1. HfZrO4 (Pc), N on O's site, on the O site with 2 Hf + 2 Zr neighbours at a mean 2.19 Å, net spin 1 μB at charge 0 and 0 μB at charge -1, in a metastable form at charge 0: DD-r²SCAN (remark: one charge is never the lowest (negative U); such values missed their lab check) vertical emission energy if radiative (electron capture at charge 0) 3.06 eV, vertical photoionization energy (electron release from charge -1) 5.56 eV